First-principles data

Compound  Symmetry  Theory  Remark  Excess enthalpy over a mechanical mixture of Fm-3m HfN and Fm-3m HfC [meV/atom]
Hf4C3N  Pm-3m, #221  r²SCAN+rVV10  doubtful: it includes the strain energy of another functional's geometry  -65.85